[RPBE] Ti substituting for Ru at the Σ5 (210)[001] symmetric tilt grain boundary in CsCl-type RuAl, 0.84 solute atoms per nm² (remark: not checked against measurements): segregation energy from the same sort of site in bulk RuAl (negative if bound) (most stable site) = -1.78 eV